Compound & Symmetry & Case & Method & DOS near E$_{F}$ (about ±0.4 eV) [states/eV per atom] \\
\hline
TiS & P-6m2 & neutral Ti-on-S antisite, 36-atom cell & DFT-PBE & 0.504 \\